Calculated properties

1. Pd15SeTe16 in P-3m1: DFT-r2SCAN lattice constant a 8.414 Å, lattice constant c 11.53 Å
2. CaAsN in P21/m, neutral N vacancy, relative to the pure elements, supercell of 48 atoms: DFT (LDA) (remark: doubtful: it includes the strain energy of another functional's geometry) formation energy 1.4 eV
3. Cu3Au-type Ni3Mn, (311) surface, 6.3 Å thick film: HISS net magnetic moment 1.7 μB per atom
4. Ba2Te2Se3S in Amm2: DFT-r2SCAN density of states within about 0.4 eV of the Fermi level 0.197 states/eV per atom, energy of mixing from BaTeSe2 and BaTeS2 in the P4mm structure 6.031 meV/atom
5. InAlP2 in I-42d: DFT-PBEsol volume 23 Å³ per atom
6. elpasolite ErNaRb2F6, Er-site Lu, 1 in every 4 substituted: PBEsol+SOC (remark: doubtful) net spin moment of the cell 8.607 μB, largest spin moment on one atom 2.782 μB, largest orbital moment on one atom, in size 4.405 μB
7. Tl2TeCl2Br4 in C2/m, (110) surface, 11.9 Å thick film: DFT-HSE06 electron affinity 3.9 eV
8. Cd3Zn3Te2S2Se2 in Cm: PET-OMat-S (machine-learned potential) transverse speed of sound in a polycrystal 1.946 km/s, elastic Debye temperature 215.3 K